Computed values

[scalar-relativistic LDA] single gas-phase pair of neutral Rh and La atoms, lowest state found, impact parameter b = 0, vs. E_cm (remark: not checked against measurements): minimum interatomic separation R_min in a collision at 1000 eV = 0.716 Å, minimum interatomic separation R_min in a collision at 3000 eV = 0.520 Å
[PBEsol ΔSCF on r2SCAN+rVV10 geometries] α-cristobalite SiO₂(101) slab with single (Q3) silanols at a coverage of 4.9 nm⁻², N atom (in Cl2H2HfN; bonded to 2 H and Hf; accepting an H bond from O) of the adsorbed product of the step O-HfCl3* + NH3 → O-HfCl2(NH2)* + HCl (earlier: HfCl4 binds at O-H and loses Cl as HCl), surface coverage 0.61 nm⁻² (remark: not checked against measurements; the product may have lower forms): shift in N 1s core ionisation energy relative to nitrogen attached to 3 H in NH₃ gas = -1.58 eV